Calculated properties

r2SCAN on r2SCAN+rVV10 geometries run on a free-standing (101) film of 5 cation layers cut from tetragonal (P42/nmc) Hf0.5Zr0.5O2, indexed on a 3.6 × 3.6 × 5.2 Å cell, Hf and Zr in alternate planes, with 4 × (O added as a peroxide) on each face per 45 Å² cell (remark: not checked against measurements) finished: relative energy of the parent bulk polymorph, referenced to bulk monoclinic P21/c = 114.1 meV per cation